According to transition-state theory on optB88-vdW//r²SCAN+rVV10, the reaction Mo(cht)(CO)3 → C10H7MoO3* + H* (by C-H scission, on the surface's metal atoms; Mo(cht)(CO)3 = tricarbonyl(cycloheptatriene)molybdenum) at a full inhibitor layer of bis(dimethylamino)dimethylsilane (bound by SiMe2(NMe2)2 → SiC4H12N* + C2H6N*; 1.1 per nm²), less one molecule per cell, on bare TiN(100) (1.78 nm² cell, gas at 10 Pa) (remark: not checked against measurements; assumes that the H is carried off; with estimated vibrations) has a common logarithm of the net per-site reaction rate in s⁻¹ at 150 °C, competition from other reactions ignored of -3.2, a common logarithm of the net per-site reaction rate in s⁻¹ at 250 °C, competition from other reactions ignored of -0.1 and a common logarithm of the net per-site reaction rate in s⁻¹ at 350 °C, competition from other reactions ignored of 1.5.
At the transition-state theory on rev-vdW-DF2//r²SCAN+rVV10 level, the reaction O-H* + Ru(EtCp)2 → O-Ru(EtCp)* + EtCpH (Ru(EtCp)2 = bis(ethylcyclopentadienyl)ruthenium) on aminated monoclinic HfO2(001), with 3.8 bridging NH2 and 3.8 bridging OH per nm² (1.06 nm² cell, gas at 10 Pa) (remark: this method missed its lab check on sticking probabilities; a higher saddle may lie on the way; crowded by its periodic images; the slab has a lower form) shows a common logarithm of the net per-site reaction rate in s⁻¹ at 150 °C, competition from other reactions ignored of -18.6, a common logarithm of the net per-site reaction rate in s⁻¹ at 250 °C, competition from other reactions ignored of -15.2, a common logarithm of the net per-site reaction rate in s⁻¹ at 350 °C, competition from other reactions ignored of -12.9 and a common logarithm of the net per-site reaction rate in s⁻¹ at 450 °C, competition from other reactions ignored of -11.2.
According to transition-state theory on optB88-vdW//r²SCAN+rVV10, the reaction [C6H5N]H* + Hf(NMe2)4 → [C6H5N]Hf(NMe2)3* + HNMe2 (Hf(NMe2)4 = tetrakis(dimethylamido)hafnium) at a full inhibitor layer of aniline (bound by aniline → C6H6N* + ½ H2; 4.0 per nm²) on Ru(0001) with a (2×2) overlayer of 0.25 ML O in hcp hollow sites (1.76 nm² cell, gas at 10 Pa) (remark: not checked against measurements; from a constrained structure, not a true saddle; the final products' energy is unknown; with estimated vibrations) has a common logarithm of the net per-site reaction rate in s⁻¹ at 150 °C, competition from other reactions ignored of -45.7, a common logarithm of the net per-site reaction rate in s⁻¹ at 250 °C, competition from other reactions ignored of -38.1 and a common logarithm of the net per-site reaction rate in s⁻¹ at 350 °C, competition from other reactions ignored of -32.8.
At the transition-state theory on HSE06-D3(BJ)//r²SCAN+rVV10 level, the reaction [C2F3O2]* + HfCp(NMe2)3 → NMe2* + [C2F3O2]Hf(C5H5)(NMe2)2 (HfCp(NMe2)3 = (cyclopentadienyl)tris(dimethylamido)hafnium) at a full inhibitor layer of CF3COOH (bound by CF3COOH + OH* → C2O2F3* + H2O; 3.4 per nm²), less one molecule per cell, on amorphous SiO2 with 4.1 OH per nm² (1.45 nm² cell, gas at 10 Pa) (remark: not checked against measurements; one patch of a glass that a learned potential made; the slab has a lower form; with estimated vibrations) shows a common logarithm of the net per-site reaction rate in s⁻¹ at 150 °C, competition from other reactions ignored of -16.8, a common logarithm of the net per-site reaction rate in s⁻¹ at 250 °C, competition from other reactions ignored of -14.3 and a common logarithm of the net per-site reaction rate in s⁻¹ at 350 °C, competition from other reactions ignored of -12.5.
According to transition-state theory on rev-vdW-DF2//r²SCAN+rVV10, the reaction MoF6 → MoF5* + F* at a full inhibitor layer of aniline (bound by aniline → C6H6N* + ½ H2; 2.7 per nm²) on clean (110) surface of tungsten (1.48 nm² cell, gas at 10 Pa) (remark: not checked against measurements; from a constrained structure, not a true saddle; the product can fall back, so it assumes a further step that takes 1 s; with estimated vibrations) has a common logarithm of the net per-site reaction rate in s⁻¹ at 250 °C, competition from other reactions ignored of 1.3, a common logarithm of the net per-site reaction rate in s⁻¹ at 400 °C, competition from other reactions ignored of 0.9 and a common logarithm of the net per-site reaction rate in s⁻¹ at 550 °C, competition from other reactions ignored of -1.1.
According to transition-state theory on r²SCAN+rVV10, the reaction Ru(tmm)(CO)3 → Ru(tmm)(CO)2* + CO* (Ru(tmm)(CO)3 = tricarbonyl(trimethylenemethane)ruthenium) at a full inhibitor layer of octylphosphonic acid (bound by OctPO3H2 → PC8H18O3* + ½ H2; 5.4 per nm²) on clean (111) surface of copper (1.48 nm² cell, gas at 10 Pa) (remark: not checked against measurements; a surface atom is drawn up, over an unknown barrier; from a constrained structure, not a true saddle; the final products' energy is unknown; the inhibitors move aside, over an unknown barrier; with estimated vibrations) has a common logarithm of the net per-site reaction rate in s⁻¹ at 150 °C, competition from other reactions ignored of -75.5, a common logarithm of the net per-site reaction rate in s⁻¹ at 250 °C, competition from other reactions ignored of -61.3 and a common logarithm of the net per-site reaction rate in s⁻¹ at 350 °C, competition from other reactions ignored of -51.6.
At the transition-state theory on HSE06-D3(BJ)//r²SCAN+rVV10 level, the reaction Ru(dmpd)* + H2 → RuH(dmpd)* + H* (with that H on an atom that held the fragment) on amorphous MoO3 with 4.1 OH per nm² (a model of molybdenum's native oxide), carrying the product of O-H* + Ru(dmpd)2 → O-Ru(dmpd)* + Hdmpd (1.46 nm² cell, gas at 10 Pa) (remark: not checked against measurements; from a constrained structure, not a true saddle; one patch of a glass that a learned potential made; the precursor's own reaction is doubtful; the product can fall back, so it assumes a further step that takes 1 s; with estimated vibrations) shows a common logarithm of the net per-site reaction rate in s⁻¹ at 150 °C, competition from other reactions ignored of -7.6, a common logarithm of the net per-site reaction rate in s⁻¹ at 250 °C, competition from other reactions ignored of -5.6, a common logarithm of the net per-site reaction rate in s⁻¹ at 350 °C, competition from other reactions ignored of -4.5 and a common logarithm of the net per-site reaction rate in s⁻¹ at 450 °C, competition from other reactions ignored of -5.2.
According to transition-state theory on optB88-vdW//r²SCAN+rVV10, the reaction C4H10N* → C4H9* + HN* at a full inhibitor layer of butylamine (bound by BuNH2 → C4H10N* + ½ H2; 5.9 per nm²) on clean (110) surface of molybdenum (1.54 nm² cell) (remark: r2SCAN+rVV10 missed its lab check on layers' densities and losses; the loss may only thin the layer; the products may lie far above their lowest places; the top and products are at different molecules of the layer; with estimated vibrations) has a common logarithm of the net per-site reaction rate in s⁻¹ at 350 °C, competition from other reactions ignored of 3.3 and a common logarithm of the net per-site reaction rate in s⁻¹ at 450 °C, competition from other reactions ignored of 3.2.
At the transition-state theory on HSE06-D3(BJ)//r²SCAN+rVV10 level, the reaction Ru(PhEt)(Et-chd·H)* + H2 → RuH(PhEt)* + Et-chd·H2 on β-Si3N4(0001) with 6.0 OH and 6.0 NH per nm², carrying the product of O-H* + Ru(PhEt)(Et-chd) → O-Ru(PhEt)(Et-chd·H)* (1.50 nm² cell, gas at 10 Pa) (remark: not checked against measurements; a lower path may exist; the slab has a lower form) shows a common logarithm of the net per-site reaction rate in s⁻¹ at 150 °C, competition from other reactions ignored of -4.8, a common logarithm of the net per-site reaction rate in s⁻¹ at 250 °C, competition from other reactions ignored of -3.3, a common logarithm of the net per-site reaction rate in s⁻¹ at 350 °C, competition from other reactions ignored of -2.3 and a common logarithm of the net per-site reaction rate in s⁻¹ at 450 °C, competition from other reactions ignored of -1.6.
At the transition-state theory on optB88-vdW//r²SCAN+rVV10 level, the reaction C6H11O* + H* → C6H12O at a full inhibitor layer of 3-hexyne (bound by hexyne + H* → C6H11*; 2.8 per nm²) on w-CoO(0001) with a bridging OH density of 5.7 × 10¹⁴ cm⁻² (Co native oxide model) (1.40 nm² cell) (remark: r2SCAN+rVV10 missed its lab check on layers' densities and losses; the saddle may be that of another motion; this method nearly closes the oxide's gap) shows a common logarithm of the net per-site reaction rate in s⁻¹ at 150 °C, competition from other reactions ignored of -6.9, a common logarithm of the net per-site reaction rate in s⁻¹ at 250 °C, competition from other reactions ignored of -1.9, a common logarithm of the net per-site reaction rate in s⁻¹ at 350 °C, competition from other reactions ignored of 1.1 and a common logarithm of the net per-site reaction rate in s⁻¹ at 450 °C, competition from other reactions ignored of 3.0.